| Crystal | System | Method | Remark | Reactant adsorption energy (negative if bound) [eV] | net energy change from isolated reactants to isolated products [eV] | Reaction energy ΔE_r (free reactants to adsorbed products, desorption excluded) [eV] | Desorption energy E_des of the volatile product [eV] |
|---|---|---|---|---|---|---|---|
| α-cristobalite SiO2(101) surface with 4.9 single silanols/nm² | etch step (*CH2)SiF3 + HF(g) → *CH3 + SiF4(g) (HF breaking the last Si-C back bond), in-plane cell area of 1.63 nm² | rev-vdW-DF2//r2SCAN+rVV10 | not checked against measurements | -0.57 | -1.00 | -1.15 | 0.15 |